Calculated properties

According to HSE06@PBE, Na₂S (Fm3̄m, #225) has a calculated direct gap E_g,dir of 3.696 eV.